Task: estimate the r2SCAN+rVV10 result for monoclinic La6As5Te (C2/m, No. 12).
Answer: D_calc 6.14 g/cc, energy above the lowest-energy combination of other phases -1 meV per atom, cohesive energy 5.47 eV per atom and DOS at EF 0.21 per eV per atom